DFT results

1. V3B2(100) (P4/mbm)/Sb2Te(0001) (P-3m1) junction: r²SCAN+rVV10 work of separation 2.33 J/m^2, minimum distance across the interface d_min 2.24 Å, work function of V3B2 minus that of Sb2Te -0.75 eV
2. Zr5Ge3 on AlGaN2(0001): r²SCAN with HSE06 band edges (remark: this method failed its lab check) electron injection barrier 1.59 eV, hole injection barrier 2.60 eV
3. TiS3(10-1) (P21/m)/Ga2AsP(100) (P-4m2) [zincblende (110)] heterostructure: r²SCAN+rVV10 with HSE06 band edges valence band discontinuity ΔEv (positive if higher in TiS3) 0.29 eV, conduction band discontinuity ΔEc (positive if higher in TiS3) -0.38 eV
4. interfacial Fe impurity occupying the Al, Ga or In site in the In0.5Al0.5As-on-In0.5Ga0.5As(001) heterostructure, 1.44×10¹⁴ cm⁻²: DFT-r2SCAN segregation energy from bulk In0.5Ga0.5As 0.01 eV, segregation energy from bulk In0.5Al0.5As -0.07 eV, partitioning energy (bulk In0.5Al0.5As minus bulk In0.5Ga0.5As) 0.08 eV, change in the band offsets of In0.5Al0.5As relative to In0.5Ga0.5As -0.01 eV
5. Rh(100)/MoTe2 monolayer: r²SCAN+rVV10 with HSE06 band edges (remark: this method failed a lab check: a barrier's change between two contacts, against spectra) electron injection barrier 0.804 eV, hole injection barrier 0.572 eV
6. Ga2Se3(010) (Cc)/ZnSe(110) (F-43m) junction: r²SCAN+rVV10 work of separation 1.00 J/m^2, minimum distance across the interface d_min 2.42 Å, interface dipole potential -0.39 eV
7. TaN(100) (Fm-3m)/TaIr3(100) (Pm-3m) junction: r²SCAN+rVV10 work of separation 4.33 J/m^2, minimum distance across the interface d_min 2.40 Å, work function of TaN minus that of TaIr3 -1.93 eV
8. GaN covered by amorphous Al0.8Sm0.2O1.5: r²SCAN with hybrid band edges (remark: a learned potential made the glass; this method failed a lab check: barrier for electrons; 4f levels left out) conduction band offset (Al0.8Sm0.2O1.5 minus GaN) 2.218 eV
9. Au(110)/HfSe2 monolayer: r²SCAN+rVV10 with HSE06 band edges (remark: this method failed a lab check: a barrier's change between two contacts, against spectra) electron injection barrier 0.228 eV, hole injection barrier 0.908 eV
10. TiB2(10-11) (P6/mmm)/GeS(100) (Pnma) interface: r²SCAN+rVV10 with HSE06 band edges (remark: this method failed a lab check: a barrier's change between two metals on one substrate) electron injection barrier 0.99 eV, hole injection barrier 0.70 eV
11. VRh3 on N-terminated diamond(100): DFT-r2SCAN γ_int 2.84 J/m^2
12. InGaAs2(100) (P-4m2) [zincblende (110)]/Ge(110) (Fd-3m) heterostructure: r²SCAN+rVV10 with dielectric-dependent hybrid r²SCAN band edges (remark: not checked against measurements) valence band discontinuity ΔEv (positive if higher in InGaAs2) -0.46 eV, conduction band discontinuity ΔEc (positive if higher in InGaAs2) -0.49 eV